Computed values

[r2SCAN] amorphous In-Ga-Zn oxide (In:Ga:Zn = 2:1:1), O atom (bonded to 1 In, 2 Ga and 1 Zn; 2.56 Å from the defect) at an O vacancy holding two H (charge 0; as two H on metals; the missing O was bonded to 2 Ga and 1 Zn; nearest metals Ga at 1.9 Å, Zn at 1.9 Å, Ga at 2.2 Å, Ga at 2.8 Å and In at 3.6 Å) (remark: such values missed their lab check; a learned potential made the glass; includes a lasting rearrangement of the glass; the sign means little, as η is near 1): quadrupole coupling C_Q of ¹⁷O = 2.82 MHz, field-gradient asymmetry η = 0.91
[rev-vdW-DF2] Ir(CO) adsorbed on Si-terminated IrSi(011) (axes b < a < c): net Bader charge on the adsorbate = -0.61 e, work function change on adsorption (one adsorbate per 1.57 nm²) = 0.20 eV, highest harmonic wavenumber of the adsorbate = 1970 cm-1
[TASK] interstitial H near the interface of HfO2/SiO2 on Si(110), 2.3 Å into the amorphous HfO2 from interface 3, the second interface of SiO2 with HfO2, bonded to 1 O at charge +1, bonded to 3 Hf at charge -1 (remark: one site in one model; its depth differs with its charge; the same calculation in HSE06 missed its lab check): effective correlation energy U (charge 0) = -3.45 eV
[rev-vdW-DF2] CH occupying one S site in an unsupported 1T-phase SnS2 monolayer (remark: a lower bound, as the guest's own compounds aren't counted; not checked against measurements): formation energy when neutral (Sn-rich, with C from graphite and H from H2 gas) = 2.73 eV, formation energy when neutral (S-rich, with C from graphite and H from H2 gas) = 3.28 eV
[ωB97M-V//ωB97X-D3(BJ)] electron-induced dipolar dissociation of gaseous SiH2Br2 into Br⁻ and SiH2Br⁺ (remark: not checked against measurements): thermochemical threshold energy at 0 K = 8.37 eV
[r2SCAN+rVV10] H-terminated Si0.5Ge0.5(100)-(2×1) with one H per dimer atom, etch step (*Ge)2Si(OH)2 + H2O(g) + H2O(g) → (*Ge)Si(OH)3 + *GeH + H2O(g) (H2O breaking the Si-Ge back bond, with a second H2O as the proton's relay; once the site has reacted with 1 H2O), Si site, starting coordination 2 O (1.64, 1.65 Å) + 2 Ge (2.38, 2.39 Å), rupture of the 2.38 Å bond, lateral cell area 1.22 nm² (remark: one random arrangement of the alloy): length of the new Si-O bond in the product = 1.64 Å, length of the new Ge-H bond in the product = 1.54 Å
[rev-vdW-DF2//r2SCAN+rVV10] β-Si3N4(0001) surface terminated with 6.0 OH nm⁻² and 6.0 NH nm⁻², bis(tert-butylimido)bis(dimethylamido)molybdenum adsorbed, simulation cell cross-section 1.50 nm² (remark: not checked against measurements; the slab has a lower form): molecular adsorption energy (negative if bound) = -0.98 eV
[ωB97M-V/C-PCM//B3LYP-D4] reaction HCl + Ga(OH)2(NHGa(OH)2(H2O))(H2O) → Ga(OH)2(NH2)(H2O) + GaCl(OH)2(H2O) in water, purely implicit solvation in pure water, undissociated molecules at 1 M (remark: checked against only a few measurements): Gibbs energy of reaction at 25 °C = -66.6 kJ/mol
[DD-PBE0] oxygen vacancy (V_O) in amorphous indium gallium zinc oxide with In:Ga:Zn = 5:1:6, realization no. 2 of the 162-atom cell, electron chemical potential at the CBM, atomic reference ½O2 (remark: a learned potential made the glass; not checked against measurements; corrected for the glass's own relaxation): formation energy at the most stable site (charge +2) = 2.12 eV
[rev-vdW-DF2//r2SCAN+rVV10] a-SiO2 slab with 4.1 surface OH per nm², RuO4 adsorbed on a full inhibitor layer of trimethoxy(propyl)silane (bound by Si(nPr)(OMe)3 + H* → SiC5H13O2* + CH4O; 2.8 per nm²), simulation cell cross-section 1.45 nm² (remark: not checked against measurements; one patch of a glass that a learned potential made; the slab has a lower form): molecular adsorption energy (negative if bound) = -0.30 eV
[transition-state theory on rev-vdW-DF2//r2SCAN+rVV10] amorphous Al2O3 with 7.2 OH per nm², reaction O-[C3H7Cl2Si]* + MoCl5 → O-MoCl4* + [C3H7Cl2Si]Cl at a full inhibitor layer of trichloro(propyl)silane (bound by Si(nPr)Cl3 + H* → SiC3H7Cl2* + HCl; 2.7 per nm²), 1.11 nm² cell, gas at 10 Pa (remark: not checked against measurements; one patch of a glass that a learned potential made; the slab has a lower form; with estimated vibrations): log10 of the net rate per site in s⁻¹, ignoring competing reactions (250 °C) = -11.7, log10 of the net rate per site in s⁻¹, ignoring competing reactions (400 °C) = -9.6, log10 of the net rate per site in s⁻¹, ignoring competing reactions (550 °C) = -8.2
[binary-encounter-Bethe (BEB) theory on Hartree-Fock orbitals with an ωB97M-V threshold] gaseous HfCl3(OCH2CF3), name: trichloro(2,2,2-trifluoroethoxo)hafnium (remark: not checked against measurements; Hartree-Fock's electronic state may differ from DFT's): peak total electron-impact ionization cross section = 19.0 Å², electron energy at the peak of the ionization cross section = 88 eV